BaFe2TiO6 (barium iron titanium oxide) (No. 146)
functional: PBE+U
net spin moment: 0.00 Bohr magnetons per atom